DFT results

Formula  Space group  Case  Theory  Remark  Result
hafnium zirconate  Pc  scandium dopant on a hafnium site complexed with a lanthanum dopant on a zirconium site (ScHf–LaZr), polar orthorhombic phase, Hf and Zr in alternate (001) planes, charge -1, spin 1/2, about C1 symmetry, nucleus: Zr with 7 O at 2.03 to 2.28 Å, 2.09 Å from the atom with the most spin  PBEsol on HSE06 geometries  this charge is never the stable one  quadrupole coupling eQVzz/h of ⁹¹Zr 38.8 MHz; net spin on the atom (in its Voronoi cell) -0.011 electrons
monoclinic zirconium oxide  P2₁/c  osmium dopant on a zirconium site (OsZr), charge -3, spin 1/2, about C1 symmetry, nucleus: Zr with 7 O at 2.06 to 2.22 Å, 3.55 Å from the atom with the most spin  r2SCAN on HSE06 geometries  not checked against measurements; this charge is never the stable one  quadrupole coupling eQVzz/h of ⁹¹Zr -17.8 MHz